First-principles data

Q: What does r2SCAN give for the fcc Ca(110) surface (#225) (11.7 Å film)?
A: The surface energy is 0.59 J m-2.

Task: estimate the PBEsol result for ordered AlP0.5As0.5 (#31).
Answer: isotropic shear modulus μ (Hill approximation) 42.56 GPa, Hill-averaged Young's modulus 108.3 GPa and maximum zone-centre phonon frequency ω_max of the modelled cell 425.9 cm-1

Task: estimate the PBEsol result for CoCrCu (#44).
Answer: formation energy per atom 0.18 eV/atom

Task: estimate the PBE result for the 4H-SZn(10-10) surface (#186) (6.7 Å film).
Answer: surface energy 0.46 J m-2